- NaErS2 (R-3m), Mg on Er's site, in the growth that favours it most: r2SCAN with HSE06 band edges formation energy (E_F = E_g/2) -0.13 eV
- delafossite ScAgO2, V(Ag) defect, in equilibrium with the host's decomposition products: r2SCAN with HSE06 band edges formation energy (E_F = E_g/2) 0.71 eV
- AlN, Fe(Al) defect, under the most favorable growth conditions for the defect: r2SCAN with HSE06 band edges formation energy (E_F = E_g/2) 1.44 eV
- ZnCd2Te2Se (Cmc2_1, orthorhombic), V(Cd) defect, under the most favorable growth conditions for the defect: r2SCAN+rVV10 with HSE06 band edges (remark: further charges may be stable) formation energy (E_F = E_g/2) 1.14 eV
- Tl2GeSe3 (P-1, triclinic), Pb(Tl) defect, Wyckoff 2i, x = 0.25, y = 0.18, z = 0.89, growth conditions giving the defect its lowest formation energy: r2SCAN+rVV10 with HSE06 band edges formation energy (E_F = E_g/2) 0.45 eV
- Al4SbAs3 (P-43m, cubic), Sb(As) defect, under the most favorable growth conditions for the defect: r2SCAN+rVV10 with HSE06 band edges formation energy (E_F = E_g/2) 0.07 eV
- BiSrO2Br (Cmcm, orthorhombic), V(O) defect, under the most favorable growth conditions for the defect: r2SCAN with HSE06 band edges (remark: further charges may be stable) formation energy (E_F = E_g/2) 1.59 eV
- M'-TaLuO4 (P2/c, monoclinic), Ta(Lu) defect, under the most favorable growth conditions for the defect: r2SCAN with HSE06 band edges formation energy (E_F = E_g/2) -1.32 eV